{"formula": "GePt2Si", "sg": "Pmn2_1", "case": "+2% (010) biaxial strain", "xc": "DFT-PBEsol", "longest distance from Pt to its first shell of neighbours [Å]": 2.988, "strain normal to the (010) plane [%]": -2.237}
{"formula": "NaVP2S7", "sg": "C2", "xc": "DFT-PBEsol", "net magnetic moment [μB per atom]": 0.18}
{"formula": "Ba2O6TiZr", "sg": "P4/mmm", "case": "+1% (001) biaxial strain", "xc": "DFT (LDA)", "theoretical smallest direct gap [eV]": 2.174}
{"formula": "O3SrTi", "sg": "P6_3/mmc", "case": "+3.6% biaxial strain parallel to (0001), zero out-of-plane strain", "xc": "r2SCAN+D3(BJ)", "hole mass (harmonic mean over directions) [m_e]": 1.597, "energy relative to the unstrained cell [meV/atom]": 35.31, "mean in-plane stress, positive in tension [GPa]": 11.92}
{"formula": "WVSeTe3", "sg": "P3m1", "case": "+1.2% biaxial strain in the (0001) plane", "xc": "rev-vdW-DF2", "remark": "doubtful", "density of states within about 0.2 eV of the Fermi level [states/eV per atom]": 0.247, "spin polarisation near the Fermi level [%]": -22.47}
{"formula": "CdHgSeTe", "sg": "Pmm2", "case": "-3% biaxial strain in the (001) plane", "xc": "PET-OMat-S (machine-learned potential)", "energy relative to the unstrained cell [meV/atom]": 7.541, "mean in-plane stress, positive in tension [GPa]": -1.222}
{"formula": "Au3CuPd", "sg": "P3m1", "xc": "optB88-vdW", "density of states within about 0.2 eV of the Fermi level [states/eV per atom]": 0.338}
{"formula": "MoNbS2Se2", "sg": "P3m1", "case": "-3.6% biaxial strain parallel to (0001), zero out-of-plane strain", "xc": "DFT (LDA)", "density of states within about 0.2 eV of the Fermi level [states/eV per atom]": 0.491}